[DD-r2SCAN] 2H-AlN, point defect Na_Al, spin magnetic moments of 3 and 2 μB in charge states +1 and 0, respectively (remark: the spin is unsure; the carrier changes its orbital on the way; from an extrapolated curve; such barriers missed their lab check, and real ones can be far lower): hole capture barrier Eb (classical, CCD, initial charge state q = 0) = 0.26 eV
[DFT-PBEsol] Mn at the Σ11(332)[1-10] STGB in bcc Mo, solute coverage 1.07 atoms/nm² (remark: the same calculation in r2SCAN missed its lab check): min. E_seg, E(most stable segregation site) − E(most stable site in bulk Mo) = -0.88 eV